Calculated properties

According to r2SCAN with spin–orbit coupling, electrons in Ag2InGaO4 in P-3m1 (remark: The undoped crystal's own electrons and holes change the coefficient by 10 μV/K or more up to 10¹⁸ per cm³ at 900 K, and the second set's often at heavier doping and lower temperature too. Those values hang on the gap, and on giving electrons and holes the same relaxation time. r2SCAN usually makes a gap too narrow. HSE06 gives these bands a gap of 1.74 eV) has a maximum PF/τ at 300 K of 2.4 ×10¹⁰ W/(m K² s), a maximum PF/τ at 600 K of 6.7 ×10¹⁰ W/(m K² s) and a maximum PF/τ at 900 K of 12 ×10¹⁰ W/(m K² s). At the r2SCAN with spin–orbit coupling level, holes in RbCaAs in P4/nmm shows a maximum PF/τ at 300 K of 17 ×10¹⁰ W/(m K² s), a maximum PF/τ at 600 K of 21 ×10¹⁰ W/(m K² s) and a maximum PF/τ at 900 K of 23 ×10¹⁰ W/(m K² s).